Ga6BAs7 (R3m) was studied in PBEsol (remark: without LO-TO splitting), where its highest Γ-point phonon frequency equals 613 cm-1.
Within HISS, Hf2NbC3 (C2/m) is found to have an electronic density of states near the Fermi level (within about 0.4 eV) of 0.182 states/eV per atom.
Within r2SCAN, indium aluminum nitride (InAlN2) (Pmn21) is found to have a cell volume per atom of 12.7 Å³/atom.
Rb2Ag2SeTe (P-6m2) (-3% (10-10) biaxial strain) was studied in vdW-DF3-opt2, where its lowest Γ-point phonon frequency excluding acoustic modes (imaginary reported as negative) equals 43.49 cm-1.